DFT results

The silicon-silicon pair (Si_Ga–Si_Ga) in zinc-blende GaP in F-43m, cubic (charge 0, Cs symmetry, local vibrational mode: the highest of 6, shared by the defect's Si and Si) was studied in r2SCAN (remark: the structure may be metastable in r2SCAN), where its harmonic wavenumber equals 512 cm-1, its harmonic wavenumber (64-site cell, one k-point) equals 516 cm-1 and its harmonic wavenumber (³⁰Si in place of ²⁸Si at both of the defect's Si) equals 502 cm-1.
Within harmonic transition-state theory on optB88-vdW//rev-vdW-DF2, the conversion of adsorbed N2H4 to adsorbed NH2NH plus adsorbed hydrogen on Ru(0001) covered beforehand by 2.9 TMM per nm² (1.02 nm² cell, tmm: trimethylenemethane) (remark: the same calculation in rev-vdW-DF2 missed its lab check on clean surfaces' barriers; any barrier to entering the layer is left out) is found to have a log10 of the reaction probability per collision from the gas (300 °C, if the layer doesn't block it) of -4.2.
The germanium-germanium pair (Ge_Si–Ge_Si) in β-Si3N4 (net spin 0 μB at charge 0 and 1 μB at charge -1) was studied in r2SCAN (remark: one charge is never the lowest (negative U); the pair isn't bound at some charges; such energies were too low in their lab check), where its vertical photoionization energy (electron release from charge -1) equals 1.83 eV and its vertical emission energy if radiative (hole capture at charge -1) equals 3.16 eV.
The germanium-platinum pair (Ge_Si–Pt_Si) in diamond cubic Si in Fd-3m, cubic (net spin 1 μB at charge +1 and 0 μB at charge 0) was studied in HSE06 (remark: the spin is unsure; the pair isn't bound at some charges; the carrier changes its orbital on the way; from an extrapolated curve; such barriers missed their lab check, and real ones can be far lower), where its classical capture barrier from the configuration-coordinate curves (hole capture at charge 0) equals 0.10 eV.
The band of the bend of OH bonded to two Hf (mixed with the Si-O stretch of O bonded to Hf and Si; the higher in wavenumber of 2 such; one mode per cell) at the reacting site after the step O-H* + SiMe3Cl → O-SiMe3* + HCl on hydroxylated m-HfO2(-111) with 2.3 terminal and 2.3 bridging OH groups per nm² (1.3 nm² cell) was studied in r2SCAN+rVV10 (remark: such values missed their lab check in r2SCAN+rVV10; the product may have lower forms), where its harmonic wavenumber equals 984 cm-1.
Within harmonic transition-state theory on optB88-vdW//rev-vdW-DF2, the reaction Hf(MeCp)2* → Hf(cyclo[C(CH2)CHCHCHCH])(MeCp)* + H* on Hf/N-terminated HfN(100) (remark: the same calculation in rev-vdW-DF2 missed its lab check on barriers; an adsorbate's ring lies on the surface, and has nearly left its metal; the barrier may be too low, as DFT didn't follow the whole path) is found to have a log10 of the backward rate constant in s⁻¹ (300 °C, per site at unit coverages) of -2.2.
The silver-sulfur pair (Ag_Zn–S_O) in B4 ZnO (charge 0, nearly C3v symmetry, atom: the defect's S, with 3 Zn and 1 Ag as neighbours) was studied in r2SCAN, where its on-site force constant (stiffest axis, with all other atoms held) equals 12.7 eV/Å², its on-site force constant (middle axis, with all other atoms held) equals 11.8 eV/Å² and its on-site force constant (softest axis, with all other atoms held) equals 11.7 eV/Å².
Within r2SCAN, Si on Hf's site next to Ti on Hf's site in HfSiO4 in I41/amd (in its lowest form at each charge) (remark: not checked against measurements) is found to have a lowest principal value of the elastic dipole (positive if it expands the crystal) (charge 0) of -29.5 eV, a middle principal value of the elastic dipole (positive if it expands the crystal) (charge 0) of -24.7 eV and a highest principal value of the elastic dipole (positive if it expands the crystal) (charge 0) of -5.0 eV.
the protolytic elimination of HCl from TaCl3I2 + HI to form TaCl2I3 in the gas phase was studied in transition-state theory with Eckart tunneling on PBE0-D3(BJ)//ωB97X-D3(BJ) (remark: the same calculation in ωB97M-V missed its lab check on rates), where its log10 of the rate constant in cm³ molecule⁻¹ s⁻¹ (100 °C, high-pressure limit) equals -16.4, its log10 of the rate constant in cm³ molecule⁻¹ s⁻¹ (200 °C, high-pressure limit) equals -15.9, its log10 of the rate constant in cm³ molecule⁻¹ s⁻¹ (300 °C, high-pressure limit) equals -15.5 and its log10 of the rate constant in cm³ molecule⁻¹ s⁻¹ (400 °C, high-pressure limit) equals -15.2.
Within HSE06 ΔSCF on r2SCAN+rVV10 geometries, a Si atom (in a molecule with no bond to the surface; bonded to N and 3 C) of intact adsorbed trimethyl(pyrrolidino)silane on hydroxylated α-Al2O3(0001), with 15.3 bridging OH per nm² (coverage 0.73 per nm²) (remark: not checked against measurements) is found to have a core-level Si 2p3/2 binding-energy shift (relative to Si bonded to N and 3 C in gaseous SiMe3(NC4H8)) of -0.62 eV.
Within optB88-vdW//rev-vdW-DF2, the reaction Ni(EtCp)2* → Ni(EtCp)* + (EtCp)* on Ni/Si-terminated NiSi(111) precovered with 1.3 (EtCp) per nm² (1.54 nm² cell) (remark: the same calculation in rev-vdW-DF2 missed its lab check on clean surfaces' barriers; any barrier to entering the layer is left out; DFT didn't follow the whole path) is found to have an energy of the transition state relative to the gas-phase reactant of -0.93 eV.
the gas-phase ion-pair formation e⁻ + Mo(NtBu)2(NMe2)2 → Mo(NtBu)2(NMe2)⁻ + NMe2⁺ (rearranged) + e⁻ was studied in r2SCAN-D4//ωB97X-D3(BJ) (remark: not checked against measurements), where its thermochemical threshold energy at 0 K equals 8.09 eV.